zirconium cobalt hydride (Cmcm), (100) surface plane, 7.1 Å film / DFT (PBE) / surface energy γ 1.7 J/m²
AuNi2Sn (Fm-3m), (110) surface plane, 8.6 Å film / DFT (PBEsol) / surface energy γ 1.2 J/m²
theta-alumina (C2/m), (100) surface plane, 5.8 Å film / DFT (PBEsol) / IP 7.0 eV
Sn2PtSe6 (R-3) / DFT-LDA (remark: doubtful: it includes the strain energy of another functional's geometry) / E_mix (ref. PtSe2 and SnSe2, both P-3m1) -42.42 meV atom⁻¹
Sn2SiGe3 (P3m1), Al substituting for Sn (site 2 of 2), 1 in 8 / optB88-vdW / D(E) averaged from about 0.4 eV below to about 0.4 eV above EF 0.139 states/eV per atom
AuCoSe4 (P2_1/c) / SevenNet-l3i5 (machine-learned potential) / formation energy -0.1 eV atom⁻¹
TiIrO4 (Cmmm) / DFT (PBE) / D(E) averaged from about 0.2 eV below to about 0.2 eV above EF 0.367 states/eV per atom
BiSbTe3 (P2/m), sheet, 3 layers / PBE+D3 (remark: doubtful: it includes the strain energy of another functional's geometry) / energy of cleavage 0.3 J/m²
MoN2W (Pmm2), neutral v_N (next to 2 Mo and 4 W), 32-atom cell, from the pure elements / DFT (PBE) / formation energy E_f -0.1 eV
Sc3InN4 (P4/mmm), (110) surface, 4.5 Å film / DFT (PBEsol) / calculated Eg (direct) 1.119 eV
GeWO5 (Pmma) / rVV10 (remark: doubtful: it includes the strain energy of another functional's geometry) / formation energy -1.8 eV atom⁻¹
D023 titanium trialuminide, (100) surface plane, 9.7 Å film / r2SCAN meta-GGA / WF 4.4 eV
SSeZr (P3m1), ultrathin sheet, 3 layers / rev-vdW-DF2 (remark: doubtful) / IP 5.9 eV
Cl4H8LiNa3O4 (C2/m) / DFT (PBE) / incompressibility 21 GPa
D03 triiron silicide, (110) surface plane, 5.9 Å film / DFT (PBE) / average distance from each atom to its closest neighbor 2.411 Å / slab thickness d between the centres of the outermost atoms 4.003 Å / shortest interatomic distance 2.403 Å
hexagonal lanthanum oxide, (0001) surface plane, 18.6 Å film / RPBE+D3 / IP 5.4 eV